Computed values

## process that consumes WO2Cl2(g) and 5 SiH2I2(g) to deposit WSi2(s) and evolve SiCl2(g), 2 SiO(g) and 10 HI(g)
rev-vdW-DF2 results
remark: this method missed its lab check, putting depositions too far uphill
ΔEel for the reaction: 8.52 eV
Gibbs reaction energy at 200 °C, all gases at 1 bar each: 3.77 eV
Gibbs reaction energy at 300 °C, all gases at 1 bar each: 2.89 eV
Gibbs reaction energy at 400 °C, all gases at 1 bar each: 2.02 eV

## 4H-SiC, Fe_Si defect, 2b site, CN = 4 (C), d_avg = 1.89 Å
HSE06 results
remark: this method missed its lab check on levels
ZPL position for electron capture by a center of charge 0: 2.19 eV
Franck-Condon shift dFC for capture of an electron by a center of charge 0: 0.28 eV
mean energy of the phonons coupled to electron capture by a center of charge 0: 88 meV
HR factor S, lower limit (e⁻ capture, charge state 0): 3.2
classical barrier for electron capture by multiphonon emission at a center of charge 0: 3.22 eV
photoluminescence peak energy for radiative recombination of a conduction-band electron with the defect in charge state 0: 1.91 eV

## Ru (P63/mmc), adsorbed atomic Cl on the (0001) surface, Cl adsorbed in an fcc hollow at the close-packed B-type step ({111}-like microfacet) and coordinated to 2 edge and 1 terrace Ru, one adsorbate per 8.1 Å of step, unreconstructed stepped (01-19) surface, alternating A- and B-type steps, average terrace width 10.5 Å
PBEsol results
remark: not checked against measurements
E − E(most stable terrace site): -0.24 eV

## Al_6 cluster on the bare (0001) surface of θ-TaN with Ta as the outermost layer, adsorbed without reacting with the surface
PBEsol results
remark: the same calculation in r2SCAN+rVV10 missed its lab check
energy of the heaped or upright form less the flat-lying form: 1.78 eV

## a rearranged form of fluorinated wurtzite ZnO(10-10), with F, after adsorbing 1.5 HF per nm², 1.34 nm² cell
r2SCAN+rVV10 results
remark: a rebuilt layer, which a real surface needn't reach
mean QTAIM (Bader) atomic charge in the starting surface, surface Zn subsequently bonded to 1 added F: 1.32 e
average Bader charge on surface Zn atoms with 1 added F, after surface modification: 1.41 e
mean back-bond length before the modification step for surface zinc that takes up 1 added F (only bonds to fluorine and oxygen that remain intact): 1.968 Å
average length of intact back bonds to F and O after modification, for surface Zn bonded to 1 added F: 2.008 Å

## amorphous mixed oxide of indium, gallium and zinc in the atomic proportions 1:1:4, Zn atom (bonded to 4 O; 3.92 Å from the defect) at interstitial H (charge -1; as H on metal; nearest metals In at 1.8 Å, In at 2.0 Å, Zn at 3.0 Å, Zn at 3.0 Å and Zn at 3.2 Å)
HSE06 on r2SCAN geometries results
remark: such values missed their lab check; a learned potential made the glass; usually not the lowest form at this charge; includes a lasting rearrangement of the glass
electric quadrupole interaction constant C_Q(⁶⁷Zn): 25.6 MHz

## gaseous ScCl2(NCO)⁻, doublet, anion of: dichloro(isocyanato)scandium
ωB97X-D3(BJ) results
vibrational zero-point energy: 0.401 eV
lowest normal-mode frequency (harmonic): 29 cm-1
largest harmonic wavenumber: 2304 cm-1

## P42/nmc tetragonal Hf0.5Zr0.5O2, Mn on 9.38% of cation sites, compensating O vacancies on 4.69% of O sites, cell and ions relaxed to zero stress, single Zr15Hf14Mn3O61 SQS cell
PBEsol results
remark: the same calculation in r2SCAN+rVV10 missed its lab check; the tetragonal cell is distorted, and is tetragonal only on average; an electronic state is unsure
total energy difference with respect to the polar Pca2_1 polymorph: -24.4 meV per formula unit

## homogeneous gas reaction in which RuF5 and AlH3 swap ligands to yield RuHF4 and AlH2F
transition-state theory with Eckart tunneling on PBE0-D3(BJ)//ωB97X-D3(BJ) results
remark: not checked against measurements; part of the path wasn't followed, so the barrier may be higher; overstated, as the saddle lies below the reactants; the pair may be trapped as a complex
log10 k at 100 °C (high-pressure limit, k in cm³ molecule⁻¹ s⁻¹): -9.4
log10 k at 200 °C (high-pressure limit, k in cm³ molecule⁻¹ s⁻¹): -9.5
log10 k at 300 °C (high-pressure limit, k in cm³ molecule⁻¹ s⁻¹): -9.8
log10 k at 400 °C (high-pressure limit, k in cm³ molecule⁻¹ s⁻¹): -10.1

## dissociation of adsorbed CH3CHCH2 into CH2CHCH2* and H* on Si-terminated NiSi2(111)
RPBE//rev-vdW-DF2 results
remark: not checked against measurements
reaction energy at infinite separation of the adsorbed species: 0.24 eV

## bond-breaking step that turns adsorbed RhH(PF3)4 into adsorbed Rh(PF3)4 plus hydrogen adatom on Al/Rh-terminated RhAl(110)
rev-vdW-DF2 results
remark: this method puts whole depositions too far uphill
reaction energy at infinite separation of the adsorbed species: -1.43 eV

## fluorine interstitial (F_i) in a-In-Ga-Zn-O with In:Ga:Zn = 2:3:1, site average, EF at the conduction-band edge, referenced to ½F2
r²SCAN results
remark: a learned potential made the glass; not checked against measurements
formation energy at charge -1: -3.23 eV